Computed values

| Crystal | Case | Theory | Remark | Vertical level above valence band of Si0.75Ge0.25 (charge +1 to 0) [eV] | Relaxation energy after the vertical transition (charge +1 to 0) [eV] | Mass-weighted displacement ΔQ between the charge states (+1/0) [amu^½ Å] |
|---|---|---|---|---|---|---|
| near-interface Si DB (back bonds to 2 Si + 1 Ge) in nitrided SiO<sub>2</sub>/strained Si<sub>0.75</sub>Ge<sub>0.25</sub>(110) (lattice-matched to Si) | 1.0 Å into the Si0.75Ge0.25 from interface 2 | DFT-HSE06 | one site in one model; one charge is only metastable; this method failed its lab check on Si and SiC | 0.15 | 0.28 | 2.6 |